DFT results

Q: What does HSE06 ΔSCF on r²SCAN+rVV10 geometries give for a surface N atom (bonded to 3 Al, and to Ta of the adsorbate; 0.2 Å above the adsorbate-free surface's top heavy atom) beside reacted Ta(NMe2)5 (split into C8H24N4Ta (on Al and N) and C2H6N (on Al)) on clean (10-10) surface of AlN (coverage 0.59 per nm²) (remark: its lab check passed, but had no case like this; other products may be lower)?
A: The binding energy Eb of the nitrogen 1s level with respect to the vacuum level of the surface without adsorbates (calibrated to one measured line) is 402.21 eV and the N 1s CLS relative to the substrate component is 1.09 eV.

Q: What does r²SCAN give for a Ga atom (with a share of the trapped electrons; neighbours O at 1.89, 1.90 and 1.93 Å; nearest metal Ga at 2.63 Å; 1.65 Å from the defect) at an O vacancy (charge 0; the missing O was bonded to 3 Ga; nearest metals Ga at 1.6 Å, Ga at 1.7 Å, Ga at 2.3 Å, Ga at 3.2 Å and Ga at 3.3 Å) in amorphous gallium zinc oxide with an atomic Ga:Zn ratio of 5:1 (remark: not checked against measurements; a learned potential made the glass; includes a lasting rearrangement of the glass; with the core hole its sign may differ)?
A: The initial-state Ga 1s core-level binding energy shift relative to the Ga average in the defect-free film is 0.18 eV and the defect-induced initial-state shift in the Ga 1s binding energy of the same atom is -0.02 eV.